| Compound | Symmetry | Case | Method | Remark | Result |
|---|---|---|---|---|---|
| In4Bi3SbO8 | R-3m, rhombohedral | - | HSEsol | doubtful | N(E) within ~0.4 eV of E_F 0.152 states/eV per atom |
| intermetallic Mg4La2PtCu | Amm2, orthorhombic | (0 1 0)-oriented surface, film 8.7 angstroms in thickness | DFT-r2SCAN | - | specific surface energy 1.0 J/m2 |
| Pt18Ge11As | Amm2 | - | DFT-PBEsol | - | N(E) within ~0.4 eV of E_F 0.392 states/eV per atom |
| Mg2C3 (magnesium sesquicarbide) | C2/m, monoclinic | point defect Si_C (5-fold site), 1 of 36 replaced | DFT-r2SCAN | - | a-axis lattice constant 4.847 Å; unit cell dimension b 4.730 Å; length of lattice vector c 5.030 Å; avg. dopant–NN distance 1.742 Å; per-atom volume change ΔV/V_0 3.090 % |
| CaIr2Si (calcium iridium silicide) | I41/amd, tetragonal | neutral point defect V_Ca, 32 atoms per supercell | DFT-PBEsol | - | N(E) within ~0.4 eV of E_F 0.479 states/eV per atom |
| Y2CN2O2 | P-3m1, trigonal | (11-20)-oriented surface, film 7.4 angstroms in thickness | HSE12 | - | calculated band-gap energy 4.5 eV |
| LiPF6 (lithium hexafluorophosphate) | Fm-3m, cubic | (1 1 0)-oriented surface, film 12.9 angstroms in thickness | HISS | - | calculated direct band gap 10.64 eV |
| Ge4N4SO | Cm | - | DFT-PBEsol | - | harmonic average of the effective mass of holes over crystal directions 2.147 m0; excess enthalpy over a mechanical mixture of Cmc21 Ge2N2O and Cmc21 Ge2N2S 5.804 meV/atom |